DFT results

With DFT-r2SCAN, we obtain for SnCa2O4 in No. 55 a crystal density of 4.79 g/cm3, a decomposition energy ΔEd (compound minus competing phases) of -28 meV atom⁻¹ and a cohesion energy of 5.40 eV atom⁻¹. With r2SCAN+rVV10, we obtain for the (0001) face of ZrCdF6 in No. 148 (remark: may be polar) a surface energy per unit area of 2.36 J/m2. Calculations on SnTm2Te in No. 141 with DFT-r2SCAN yield a mean atomic volume of 28.7 Å3/atom. Calculations on the (0001) face of Hf4N3 in No. 166 with DFT-r2SCAN yield a WF of 4.55 eV. With DFT-r2SCAN, we obtain for the (210) face of Ni2MgLa2 in No. 127 (no spin) a WF of 3.28 eV. Calculations on Cd4MgTe5 in No. 119 with HSE06 with spin-orbit coupling where it matters, averaged at 300 K, over all directions yield a ⟨mh*⟩ (HSE06) of 0.61 m0. With RPA, on RPBE's structures, we obtain for the (010) face of CoZrGe in No. 62 (sites: 1) a hydrogen adsorption energy in the random phase approximation of -1.02 eV, a RPA adsorption energy of OH of -2.21 eV and a RPA adsorption energy of H relative to that of OH of 1.19 eV. With the study of a defect (r2SCAN, along one configuration coordinate), we obtain for a lithium-for-mercury substitution in HgMg3S4 in No. 215 a FWHM of the defect emission band at 300 K of 0.51 eV and a HR factor of the defect of 27.9.